Ba3Fe8Ge3As5 in Amm2 / DFT-r2SCAN / density 5.64 g/cm³ / E_compound − E_competing phases 141 meV atom⁻¹ / atomization energy per atom 4.04 eV/atom / N(E_F) 0.21 per eV per atom
CaLaMgTaO6 in Pc / DFT-r2SCAN / density 6.47 g/cm³ / E_compound − E_competing phases -23 meV atom⁻¹ / atomization energy per atom 6.67 eV/atom
MnSrO₂ in P4/mmm / r2SCAN+rVV10 / density 5.44 g/cm³ / E_compound − E_competing phases 23 meV atom⁻¹ / atomization energy per atom 5.30 eV/atom / N(E_F) 0.17 per eV per atom
Cr₄CN₃ in P6̄m2 / DFT-PBE / density 6.72 g/cm³ / E_compound − E_competing phases -1 meV atom⁻¹ / atomization energy per atom 5.44 eV/atom / N(E_F) 0.72 per eV per atom
Li6ReO6 in P-1 / DFT-r2SCAN / density 4.43 g/cm³ / E_compound − E_competing phases 21 meV atom⁻¹ / atomization energy per atom 4.69 eV/atom
ThFe₄Sm₃O₁₂ in P1 / DFT-HSE06 / density 7.68 g/cm³ / E_compound − E_competing phases 34 meV atom⁻¹
Au₃Cs₂S₂I in R3̄m / DFT-PBE / density 5.40 g/cm³ / E_compound − E_competing phases 13 meV atom⁻¹ / atomization energy per atom 3.02 eV/atom
IrSiTe3 in R-3 / r2SCAN+rVV10 / density 7.52 g/cm³ / E_compound − E_competing phases 99 meV atom⁻¹ / atomization energy per atom 4.22 eV/atom
CdNH₂I in Pmm2 / r2SCAN+rVV10 / density 4.66 g/cm³ / atomization energy per atom 2.86 eV/atom
ZrGe in Pnma / DFT-PBE / density 7.16 g/cm³ / E_compound − E_competing phases -20 meV atom⁻¹ / atomization energy per atom 5.78 eV/atom / N(E_F) 0.19 per eV per atom
ZnPd₆Pr in Fm3̄m / DFT-r2SCAN / density 10.62 g/cm³ / E_compound − E_competing phases 88 meV atom⁻¹ / N(E_F) 0.50 per eV per atom
RhScGe in Pnma / DFT-r2SCAN / density 7.34 g/cm³ / E_compound − E_competing phases 52 meV atom⁻¹ / atomization energy per atom 5.45 eV/atom / N(E_F) 0.36 per eV per atom
IrCeGe in Pnma / DFT-r2SCAN / density 11.38 g/cm³ / E_compound − E_competing phases -26 meV atom⁻¹ / atomization energy per atom 5.93 eV/atom / N(E_F) 1.29 per eV per atom
CoNbTe2 in Pmna / DFT-r2SCAN / density 7.10 g/cm³ / E_compound − E_competing phases 89 meV atom⁻¹ / atomization energy per atom 4.30 eV/atom / N(E_F) 0.51 per eV per atom
FeNiGa in P63/mmc / DFT-PBE / density 8.28 g/cm³ / E_compound − E_competing phases 79 meV atom⁻¹ / atomization energy per atom 4.29 eV/atom / N(E_F) 1.03 per eV per atom
NaCaBi in F-43m / DFT-r2SCAN / density 4.33 g/cm³ / E_compound − E_competing phases 12 meV atom⁻¹ / atomization energy per atom 2.65 eV/atom
LiFe3O5 in P21 / DFT-PBE / density 3.48 g/cm³ / E_compound − E_competing phases 42 meV atom⁻¹ / atomization energy per atom 4.97 eV/atom
Tl2CdGeTe4 in I-42m / r2SCAN+rVV10 / density 7.24 g/cm³ / E_compound − E_competing phases -14 meV atom⁻¹ / atomization energy per atom 2.84 eV/atom
CsSbTeO6 in Imma / DFT-PBE / density 5.68 g/cm³ / E_compound − E_competing phases -44 meV atom⁻¹ / atomization energy per atom 4.04 eV/atom
InTi₃C₂ MAX phase / DFT-r2SCAN / density 5.84 g/cm³ / E_compound − E_competing phases -16 meV atom⁻¹ / atomization energy per atom 6.17 eV/atom / N(E_F) 0.28 per eV per atom
copper monoxide in P4₂/m / DFT-PBE / density 6.35 g/cm³ / E_compound − E_competing phases 61 meV atom⁻¹ / atomization energy per atom 3.83 eV/atom / N(E_F) 0.59 per eV per atom; vs observed: CuO (C2/c): density 6.4 g/cm³ (293 to 298 K); CuO (monoclinic, C2/c): cohesive energy 3.8272 eV per atom (0 K)
Fe₆ScGe₆ in P6/mmm / DFT-r2SCAN / density 7.53 g/cm³ / E_compound − E_competing phases -26 meV atom⁻¹ / atomization energy per atom 4.46 eV/atom / N(E_F) 0.41 per eV per atom
calcium metal in Pm3̄n / DFT-r2SCAN / density 1.54 g/cm³ / atomization energy per atom 2.04 eV/atom / N(E_F) 0.886 per eV per atom; vs observed: Ca (Fm-3m): cohesive energy 42.1 kcal/mol (0 K); Ca (α, Fm-3m): density 1.55 g/cm³ (300 K)
RaS·8H₂O in P4 / r2SCAN+rVV10 / density 2.74 g/cm³ / E_compound − E_competing phases 30 meV atom⁻¹ / atomization energy per atom 3.64 eV/atom